Computed values

Q: What does r2SCAN give for NaHgSbSe₄ (I4̄, no. 82)?
A: The m_h* (harmonic average over directions) is 1.320 m0.

Q: What does PBEsol give for Sc₂S₃ (scandium sesquisulfide) (C2/m, no. 12) (uniaxial strain ∥ [010]: -2.25%) (remark: doubtful)?
A: The static relative permittivity is 21.